monoclinic NaCa₃AlAs₂Se₂ (space group P2₁/c) by r2SCAN+rVV10 -> ΔEf -1.54 eV/atom
monoclinic TiTaTe₄ (space group P2/m) by r2SCAN+D4 -> ΔEf -0.62 eV/atom
monoclinic Ti₃N₄ (trititanium tetranitride) (space group C2/m) by r²SCAN -> density ρ 4.46 g cm⁻³, decomposition energy (negative if stable) 65 meV/atom, energy of cohesion 6.38 eV/atom
monoclinic BeAl₂SiP₄ (space group Pc) by HSE -> ΔEf -0.57 eV/atom